Calculated properties

Within GGA-PBE, Au2PbHfO4 (P-3m1) (remark: doubtful) is found to have a density of states within about 0.2 eV of the Fermi level of 0.175 states/eV per atom.
KNaH$_{4}$N$_{2}$ (Pm) (P = 3 GPa) was studied in HSE06@PBE, where its calculated smallest direct gap equals 3.469 eV.
NiSb$_{2}$ (Pnnm) (+1.6% equibiaxial strain in (010)) was studied in LDA, where its density of states within about 0.2 eV of the Fermi level equals 0.428 states/eV per atom.
PbSnSTe (Pmm2) was studied in LDA, where its longest distance from S to its first shell of neighbours equals 3.042 Å.
SnC (P6$_{3}$mc) was studied in GGA-PBEsol (remark: doubtful), where its mean electronic relative permittivity equals 10.77 and its long-wavelength refractive index (mean over directions) equals 3.281.
Within PBE+U, LaMn$_{6}$CoO$_{12}$ (C2/m) is found to have a largest spin moment on one atom of 4.030 μB.
Within rev-vdW-DF2, YIn$_{5}$N$_{6}$ (C2/m) (same cell size and shape as YSc$_{5}$N$_{6}$) is found to have an electron effective mass of 0.12 electron masses.
LiNi2Tl (P63/mmc) was studied in GGA-PBEsol, where its density of states within about 0.2 eV of the Fermi level equals 0.611 states/eV per atom.